Cd3SSeTe (space group P3m1) by rSCAN -> computed largest eigenvalue gap in the neighborhood of the Fermi level 0.390 eV, computed occupied-unoccupied gap 0.390 eV